{"compound": "bare iridium (111) substrate", "system": "band of the C-H stretch of CH3 bonded to O (the highest in wavenumber of 3 such; one mode per cell) at the reacting site before the step OMe* + H* → MeOH (earlier: MeOH dissociates at a bond to H), 1.0 nm² surface cell", "method": "r²SCAN+rVV10", "remark": "not checked against measurements", "IIR per cell (E ⊥ surface) [km/mol]": 19}